DFT results

Crystal & Space group & Case & Functional & Remark & Result \\
\hline
monoclinic ZrO2 & P21/c & Ba on Zr's site, net spin 1 μB at charge -1 and 0 μB at charge -2 & HISS & one charge is never the lowest (negative U); this method missed its lab check & ε(−1/−2) − Ev 1.94 eV; Ec − ε(−1/−2) 4.20 eV \\
rhombohedral LaAlO3 & - & Si atom occupying an O lattice site (Si_O) & r2SCAN with HSE06 band edges & r2SCAN misplaces the host's 4f levels; an unsure finite-size correction; the host's gap may be too narrow & ε(+6/+4) − Ev 2.54 eV; Ec − ε(+6/+4) 2.78 eV \\
cubic Al1 As8 Ga7 & No. 216 & Ge atom occupying an As lattice site (Ge_As), ordered alloy, 16e Wyckoff site, 4-fold Ga coordination, average bond length 2.46 Å & DD-RSH-CAM & spin-orbit coupling matters here, and is left out; may be too deep; this method missed its lab check & ε(0/−1) − Ev 0.25 eV; Ec − ε(0/−1) 1.46 eV \\
alpha-quartz GeO2 & - & missing O atom (v_O), total magnetic moment 1 μB for q = +1 and 0 μB for q = 0, metastable configuration at q = 0 & r2SCAN meta-GGA & one charge is never the lowest (negative U); this method missed its lab check & ε(+1/0) − Ev 2.69 eV; Ec − ε(+1/0) 1.53 eV \\
alpha-quartz SiO2 & - & C–As defect pair (C_O–As_Si), minimum-energy configuration at every charge state & r2SCAN meta-GGA & not checked against measurements & ε(0/−1) − Ev 4.39 eV; pressure derivative of the (0/-1) level position above the valence-band maximum 39 meV/GPa; linear pressure coefficient of E_CBM − ε(0/-1) 54 meV/GPa \\
InAl3P4 & P-43m & Cu on Al's site, an ordered alloy & r2SCAN with HSE06 band edges & not converged with the cell's size; less sure for a partly filled d or f shell; a charge may not be stable; the host's gap may be too narrow; this method missed its lab check & ε(+1/0) − Ev 0.09 eV; Ec − ε(+1/0) 2.31 eV \\
wurtzite GaN & P63mc & Ca on Ga's site next to P on N's site, net spin 0 μB at charge +1 and 1 μB at charge 0, in a metastable form at charge +1 & HSE06 hybrid DFT & it has rearranged away from the named sites & ε(+1/0) − Ev 0.78 eV; Ec − ε(+1/0) 2.43 eV \\
Ge-I & - & N–C defect pair (N_Ge–C_Ge), M_tot = 1 μ_B at q = 0, M_tot = 0 μ_B at q = -1 & DD-r2SCAN & - & ε(0/−1) − Ev 0.34 eV; Ec − ε(0/−1) 0.37 eV \\
4H-SiC & P63mc & Mg on Si's site next to Mg on Si's site, on the hexagonal site of Si and the quasi-cubic site of Si, net spin 3 μB at charge -1 and 2 μB at charge -2, in a metastable form at charge -2 & r2SCAN meta-GGA & the spin is unsure; the pair isn't bound at some charges; this method missed its lab check & ε(−1/−2) − Ev 0.81 eV; Ec − ε(−1/−2) 1.80 eV \\
oxygen interstitial (O_i) in amorphous Ga-Zn oxide with Ga:Zn = 1:1 & - & site that relaxes to a peroxide ion in charge state 0, with one O bonded to two Ga at 1.92 and 1.93 Å and the second O to two Zn at 2.04 and 2.13 Å & HSE06 (relaxed in HSE06) & a learned potential made the glass; not checked against measurements, and a related check on crystals missed; one site in one model; may include the glass's own relaxation; includes a lasting rearrangement of the glass & ε(0/−2) − Ev 1.33 eV \\
LiNbO3-type LiTaO3 & - & interstitial Ag (Ag_i) & r2SCAN with HSE06 band edges & a lower state may be missing; less sure for a partly filled d or f shell; a charge may not be stable; the host's gap is unsure; the guest may have taken a host atom's site & ε(+3/+2) − Ev 1.65 eV; Ec − ε(+3/+2) 3.79 eV; ε(+2/+1) − Ev 1.81 eV; Ec − ε(+2/+1) 3.62 eV \\
wurtzite AlN & - & vacancy–Sc defect pair (v_Al–Sc_Al), minimum-energy configuration at every charge state & HSE06 hybrid DFT & not checked against measurements & ε(−2/−3) − Ev 2.80 eV; pressure derivative of the (-2/-3) level position above the valence-band maximum 6 meV/GPa; linear pressure coefficient of E_CBM − ε(-2/-3) 38 meV/GPa \\
luzonite-type Ga3AlAs4 & - & Ru atom occupying a Ga lattice site (Ru_Ga), ordered phase of the alloy & r2SCAN with HSE06 band edges & less sure for a partly filled d or f shell; a charge may not be stable & ε(−1/−2) − Ev 1.61 eV; Ec − ε(−1/−2) 0.06 eV \\
cubic Al3 Ga1 P4 & No. 215 & Zr atom occupying an Al lattice site (Zr_Al), ordered phase of the alloy & DD-RSH-CAM & less sure for a partly filled d or f shell; this method missed its lab check & ε(+1/0) − Ev 1.72 eV; Ec − ε(+1/0) 0.74 eV \\
zinc-blende GaAs & F-43m & interstitial Rh, net spin 2 μB at charge +1 and 1 μB at charge 0 & HSE06 hybrid DFT & - & ε(+1/0) − Ev 0.78 eV; Ec − ε(+1/0) 0.57 eV \\
cubic Al3 As4 In1 & No. 215 & Pd atom occupying an In lattice site (Pd_In), ordered phase of the alloy & HSE06 hybrid DFT & less sure for a partly filled d or f shell & ε(+1/0) − Ev 0.32 eV; Ec − ε(+1/0) 1.83 eV; ε(0/−1) − Ev 0.84 eV; Ec − ε(0/−1) 1.31 eV; ε(−1/−2) − Ev 1.57 eV; Ec − ε(−1/−2) 0.59 eV \\
Ni atom inserted into amorphous MgSiO3 & - & lowest-energy site per supercell, averaged over supercells & r2SCAN meta-GGA & not checked against measurements; a learned potential made the glass; charge or spin leaves the guest in some cells; inside a band & ε(+3/+2) − Ev -0.85 eV \\
cubic AlAs & - & Cu atom occupying an Al lattice site (Cu_Al), minimum-energy configuration at every charge state & HSE06 hybrid DFT & the spin is unsure; not checked against measurements & ε(0/−1) − Ev 0.49 eV; pressure derivative of the (0/-1) level position above the valence-band maximum 2 meV/GPa; linear pressure coefficient of E_CBM − ε(0/-1) -23 meV/GPa \\
zircon-type ZrSiO4 & - & B atom occupying an O lattice site (B_O) & HSE06 hybrid DFT & the host's gap may be too narrow & ε(+1/−1) − Ev 4.66 eV; Ec − ε(+1/−1) 1.80 eV; ε(−1/−2) − Ev 5.29 eV; Ec − ε(−1/−2) 1.16 eV \\
monoclinic Ga1 In1 O4 Zn1 & No. 10 & O–Hf defect pair (O_i–Hf_In), cation-ordered structure, In site coordinated by 6 O, average distance 2.19 Å, total magnetic moment 1 μB for q = 0 and 0 μB for q = -1 & r2SCAN meta-GGA & one charge is never the lowest (negative U); this method missed its lab check & ε(0/−1) − Ev 1.43 eV; Ec − ε(0/−1) 0.36 eV \\
diamond cubic Si & - & Ni–In defect pair (Ni_i–In_Si), total magnetic moment 1 μB for q = 0 and 0 μB for q = -1, metastable configuration at q = -1 & r2SCAN meta-GGA & this method missed its lab check & ε(0/−1) − Ev 0.50 eV; Ec − ε(0/−1) 0.27 eV \\
β-Si3N4 & No. 176 & Mg–Hf defect pair (Mg_Si–Hf_Si), minimum-energy configuration at every charge state & r2SCAN meta-GGA & its two charges lie on unlike sites or axes; one charge would lose its carrier to a band; not checked against measurements & ε(0/−1) − Ev -0.06 eV; pressure derivative of the (0/-1) level position above the valence-band maximum 9 meV/GPa; linear pressure coefficient of E_CBM − ε(0/-1) 5 meV/GPa \\